CuAgGa2Se4 (I-4, #82)
functional: HSE
energy of mixing ΔE_mix (reference states: CuGaSe2 and AgGaSe2, both in space group I-42d): 9.627 meV per atom